Simulation summary

[r²SCAN+rVV10, from the optical spectrum] LiCoGa2 (space group Fm-3m): conduction-electron plasma energy = 5.54 eV
[r²SCAN, from the optical spectrum] LiGa3 (space group P42/mnm): conduction-electron plasma energy = 6.55 eV
[r²SCAN, from the optical spectrum] Ta2WRe (space group Fm-3m), wavelength: 633, thickness: 10: conduction-electron plasma energy = 6.96 eV
[r²SCAN, from the optical spectrum] Na₂As (space group I4/mcm): conduction-electron plasma energy = 4.12 eV
[r²SCAN+rVV10, from the optical spectrum] LaIn₁₄As (space group P4/mmm), wavelength: 532, thickness: 10: conduction-electron plasma energy = 6.44 eV
[r²SCAN, from the optical spectrum] Sr₂Pd₂Al (space group Immm): conduction-electron plasma energy = 3.86 eV
[r²SCAN, from the optical spectrum] NH₄Ga₄F₁₂ (space group I4̄3m): conduction-electron plasma energy = 3.00 eV
[r²SCAN, from the optical spectrum] Cu3Ge15O26 (space group P1): conduction-electron plasma energy = 1.11 eV
[r²SCAN, from the optical spectrum] TiSCl (space group Pmmn), wavelength: 633, thickness: 10: conduction-electron plasma energy = 3.65 eV
[r²SCAN+rVV10, from the optical spectrum] LiCu₂InS₄ (space group I4̄): conduction-electron plasma energy = 2.88 eV
[r²SCAN, from the optical spectrum] ZnGa₃Al₂As₆ (space group P4̄m2): conduction-electron plasma energy = 2.29 eV
[r²SCAN, from the optical spectrum] ScIr₂O₆ (space group P3̄1m): conduction-electron plasma energy = 1.69 eV
[r²SCAN, from the optical spectrum] Ca₃Sc₄O₈ (space group P4₃32): conduction-electron plasma energy = 2.81 eV
[r²SCAN, from the optical spectrum] Hf₇Ni₃ (space group P6₃mc): conduction-electron plasma energy = 1.66 eV
[r²SCAN, from the optical spectrum] NiAlSi (space group P4/nmm): conduction-electron plasma energy = 6.91 eV
[r²SCAN, from the optical spectrum] Sr2Te5Cl2 (space group Cmcm): conduction-electron plasma energy = 6.46 eV